Simulation summary

HSE06 predicts that Cu₃NaS₂ (Cmme) has a computed E_g^dir of 1.46 eV and a volumetric mass density of 4.61 g/cm³.
r²SCAN gives zinc chloride (Pa3̄) a volumetric mass density of 3.95 g/cm³, a ΔE vs. competing phases of 191 meV per atom and an E_coh per atom of 2.55 eV per atom. Measurements on ZnCl2 (phase not stated) find a density of 2.9 g/cm³ (298 K) and a cohesive energy of 789.14 kJ/mol (atomisation enthalpy at 298 K).